Simulation summary

Formula  Symmetry  Theory  Bulk modulus [GPa]
SrScAgS$_3$  Cmcm, no. 63  MACE-MPA-0+D3(BJ) (machine-learned potential)  64
CaPd$_2$Ga$_3$  P6/mmm, no. 191  DFT-HSE06  96
Y$_2$Ru$_2$Ga  Immm, no. 71  SevenNet-0 (machine-learned potential)  114
In$_8$PAs$_3$Sb$_4$  R3m, no. 160  PET-MAD-S 1.6 (machine-learned potential)  49
Sn2Sb2STe4  P-3m1  DFT (LDA)  45
W$_2$Cr$_3$Fe  Amm2, no. 38  DFT-PBEsol  276
HfZr$_2$SnC$_4$  P3m1, no. 156  PET-OMAD-S (machine-learned potential)  150
GaAlPSb  P-4m2  PET-OMAD-S (machine-learned potential)  63
ZnBAlS$_4$  I-4, no. 82  PET-OMAD-S (machine-learned potential)  64
Hf3CN2  Immm  DFT-PBEsol  272
Mg$_4$AlSn  P4/mmm, no. 123  DFT-PBEsol  42
KRb₂CuO₂  I4/mmm, tetragonal  SevenNet-l3i5 (machine-learned potential)  30